{"compound": "In9Al2GaN12", "space_group": "P31m, no. 157", "method": "PET-OMat-S (machine-learned potential)", "bulk modulus B [GPa]": 129}
{"compound": "(11-20) 4H-zinc(II) sulfide surface", "system": "5.8 Å thick film", "method": "PBE", "average nearest-neighbor distance [Å]": 2.294, "film thickness measured between the outermost atomic centers [Å]": 4.111, "shortest interatomic distance d_min [Å]": 2.263}
{"compound": "(100) ordered W0.5Mo0.5 surface", "space_group": "C2/m, no. 12", "system": "13.3 Å thick film", "method": "r2SCAN", "vacuum work function [eV]": 4.68}
{"compound": "Hf3SnGe2Si2O16", "space_group": "P1", "method": "PBEsol", "remark": "doubtful: the cell and its end members may not have kept one structure", "mixing energy relative to Sn2GeSiO8 and Hf2GeSiO8 in the C2 structure [meV atom⁻¹]": 11.41}